Simulation summary

Calculations on Au6 Co1 Li1 Mn1 [Cm] with r²SCAN yield a mean distance from the Li site to its 12 nearest neighbours of 2.813 Å.
With r²SCAN, we obtain for Li7 Ni3 [C2/m] a mean distance from the Li site to its 12 nearest neighbours of 2.669 Å.
With r²SCAN, we obtain for Au1 Cu3 Li6 [C2] a mean distance from the Li site to its 12 nearest neighbours of 2.690 Å.
With r²SCAN, we obtain for Li5 Pt1 [C2/m] a mean distance from the Li site to its 12 nearest neighbours of 2.887 Å.